Calculated properties

When Sb substituting for Hg in HgAlInS2Se2 (C2) (1 in 5) is calculated with PET-OMat-S (machine-learned potential), the energy of substitution is 0.87 eV.